DFT results

When ScRh₃ (#221) is calculated with rVV10, the density of states within about 0.2 eV of the Fermi energy is 0.955 states/eV per atom and the mean magnitude of the group velocity on the Fermi surface is 3.864 10⁵ m/s.
We ran r2SCAN+D3(BJ)-ATM on Ag₂Rh₅ (#139) (ε_[001] = +1%, uniaxial) and found that its density of states within about 0.2 eV of the Fermi energy is 1.106 states/eV per atom, its strain energy is 0.827 meV/atom and its uniaxial stress (tension positive) is 1.801 GPa.